Simulation summary

Calculations on B19 AuCd [Pmma] ((001) top surface, current in that plane and perpendicular to [010], single crystal with fully diffuse surfaces) with r2SCAN + a Boltzmann size-effect model (remark: not checked against measurements; its bulk resistivity comes from a calculation that missed its lab check) yield a ρ_film (5 nm, 295 K) of 14.7 micro-ohm cm, a ρ_film (10 nm, 295 K) of 11.0 micro-ohm cm and a ρ_film (20 nm, 295 K) of 8.87 micro-ohm cm.

With B2GP-PLYP-D3(BJ)//ωB97X-D3(BJ), we obtain for the gas-phase dissociative electron attachment e⁻ + Nb(O)H2 → NbH2 + O⁻ (remark: not checked against measurements) a thermodynamic threshold energy at 0 K of 6.61 eV.

With DD-RSH-CAM, we obtain for C on the N site (C(N)) in beta-Si₃N₄ (at the 2c position, 3 × Si at ⟨d⟩ = 1.73 Å) (remark: this method missed its lab check) a highest stable charge state of 1 e and a lowest stable charge state of -1 e.

With r2SCAN ΔSCF on HSE06 geometries, we obtain for an Al atom (bonded to 3 O at 1.80 to 1.88 Å and 1 C at 1.99 Å; 3.1 Å from the defect's centre; 0.9 Å into the amorphous Al2O3 from the interface at the C face (000-1) of 4H-SiC) at a C dangling bond (backed by three Si) (charge 0; spin moment 1 μB; 1.1 Å into the 4H-SiC from the interface at the C face (000-1) of 4H-SiC) in a stack of Al₂O₃-covered 4H-SiC(0001) (remark: atoms' shifts narrowly missed their lab check; one small model of the interface; the mean of any spin-split line; the frozen core made Al's shifts 12% off in test molecules) a change in the same atom's Al 2p binding energy on introducing the defect of -0.06 eV.

With scalar-relativistic MP2, we obtain for an isolated pair of neutral H and Kr atoms (lowest electronic state found, head-on collision, by centre-of-mass energy) (remark: not checked against measurements) an internuclear separation at closest approach for E = 1 eV of 1.783 Å, an internuclear separation at closest approach for E = 3 eV of 1.378 Å, an internuclear separation at closest approach for E = 10 eV of 0.989 Å, an internuclear separation at closest approach for E = 30 eV of 0.734 Å, an internuclear separation at closest approach for E = 100 eV of 0.4925 Å and an internuclear separation at closest approach for E = 300 eV of 0.3063 Å.

Calculations on In on the Hf site (In(Hf)) in m-HfO₂ with hybrid DFT (HSE06) (remark: a charge may not be stable; the host's gap may be too narrow; not checked against measurements) yield a trap level Et − Ev (2+/+) of 0.21 eV and a trap depth Ec − Et (2+/+) of 5.47 eV.

With DFT (r2SCAN), we obtain for an O atom (bonded to 3 In and 1 Zn; 2.00 Å from the defect) at interstitial H (charge -1; as a hydroxyl; nearest metals Zn at 2.6 Å, In at 2.7 Å, In at 2.7 Å, Zn at 2.9 Å and In at 2.9 Å) in amorphous In-Ga-Zn oxide (In:Ga:Zn = 2:1:2) (remark: such values missed their lab check; a learned potential made the glass; it may ionize in a larger cell; metals trap two of the electrons, and in HSE06 such forms are almost never as stable as charge +1) a ¹⁷O quadrupolar coupling constant C_Q of -2.88 MHz and an electric field gradient asymmetry parameter of 0.04.

With HSE06-D3(BJ)//r2SCAN+rVV10, we obtain for SnCl4 adsorbed on clean Si(100)-p(2×2) with buckled dimers (simulation cell cross-section 1.18 nm²) (remark: not checked against measurements; a lower, reacted state exists) a molecular ΔE_ads (negative for binding) of -0.62 eV.